crystal & space group & case & functional & remark & result \\
\hline
Au2Ta & No. 71 & - & BEEF-vdW & - & density of states within about 0.2 eV of the Fermi energy 0.448 states/eV per atom; Fermi velocity averaged over the Fermi surface 4.426 10⁵ m/s \\
MoPtSe3Te & No. 6 & - & r2SCAN+rVV10 & - & calculated energy band gap 0.00 eV \\
MgAg2GeSe4 & C2 & - & PET-MAD-S 1.6 (machine-learned potential) & - & volume per atom 25.8 Å³/atom \\
Sc6Mg2O & No. 225 & under 3 GPa & r2SCAN & - & lattice parameter along the a axis 8.969 Å; volumetric mass density 3.078 g/cc; mean nearest-neighbor separation 2.422 Å; shortest bond length from Mg to its first coordination sphere 3.171 Å; distance from magnesium to the furthest atom in its first coordination sphere 3.171 Å; dilatation ΔV/V -4.141 % \\
RuTiSi & No. 62 & - & BEEF-vdW & - & density of states within about 0.4 eV of the Fermi energy 0.625 states/eV per atom \\
Sc2Ge2S7 & C2/m & - & MACE-MPA-0 (machine-learned potential) & - & minimum optical phonon frequency ω_min at the Γ point (imaginary modes negative) -181.8 cm^-1 \\
SrYMg4Pt2 & Amm2 & +2% uniaxial strain along [100] & MACE-MPA-0 (machine-learned potential) & - & E(ε) − E(0) 1.362 meV/atom; uniaxial normal stress (compression negative) 0.942 GPa \\
ZnPb2S2Se & C2 & on the lattice of ZnHg2S2Se & PBEsol & - & mean nearest-neighbor separation 2.585 Å; avg. NN distance at the Pb site (2 neighbors) 2.810 Å \\
GaCd2AgS4 & No. 121 & - & PET-MAD-S 1.6+D3(BJ) (machine-learned potential) & - & G_Hill 17.06 GPa; Hill Young's modulus E_H 47.02 GPa; elastic stiffness constant C11 81.03 GPa; elastic stiffness constant C12 58.16 GPa; elastic stiffness constant C13 57.53 GPa; elastic stiffness constant C33 71.04 GPa \\
Ni2CoSe4 & No. 12 & - & rSCAN & - & density of states within about 0.2 eV of the Fermi energy 0.581 states/eV per atom \\
Pt4WSSe9 & No. 156 & - & rev-vdW-DF2 & - & enthalpy of formation -0.34 eV atom⁻¹ \\
PbCr5 & No. 65 & - & r2SCAN & - & volume per atom 13.1 Å³/atom \\
Sc3Hf2ZrIr6 & Cmmm & - & r2SCAN+SOC & - & density of states within about 0.4 eV of the Fermi energy 0.501 states/eV per atom \\
AlNb3N2 & No. 194 & - & r2SCAN & - & volumetric mass density 7.036 g/cc; mean nearest-neighbor separation 2.293 Å; lattice parameter along the a axis 3.087 Å; unit-cell edge length c 19.09 Å; average distance from the Nb site to its first coordination shell 2.182 Å \\
In3Fe2 & No. 164 & (0001)-plane biaxial strain: +2%, cell clamped out of plane & WC & - & net spin moment 0.92 μB per atom \\
Bi2Sr2O7 & No. 12 & - & vdW-DF-cx & - & calculated energy band gap 0.95 eV \\
AlHf4C3 & No. 194 & (11-20)-plane biaxial strain: +1%, cell clamped out of plane & MACE-MPA-0 (machine-learned potential) & - & E(ε) − E(0) 4.352 meV/atom; mean biaxial stress (tension positive) 4.680 GPa \\
RuMo2 & No. 164 & - & HSE06 & - & density of states within about 0.2 eV of the Fermi energy 0.857 states/eV per atom \\
HgAg2GeS2Se2 & No. 42 & - & GW (G₀W₀@r2SCAN) & - & calculated lowest direct band-gap energy E_dir 0.691 eV \\
TaNa2CsSe3O & No. 8 & under 1 GPa & r2SCAN & doubtful & electron effective mass m* 2.02 m_0 \\
PtSn2S6 & No. 12 & (001) in-plane biaxial strain of -1.5% & DD-r2SCANH & - & calculated energy band gap 2.34 eV \\
Sr2Ti3O8 & C2/m & - & r2SCAN & - & calculated lowest direct band-gap energy E_dir 3.411 eV \\
Pb3GaMn4 & No. 146 & using the Mn4GaGe3 cell parameters & PBEsol & - & net spin moment 0.76 μB per atom \\
double perovskite CoFeLa2O6 & No. 148 & - & SOGGA & - & volume per atom 11.1 Å³/atom \\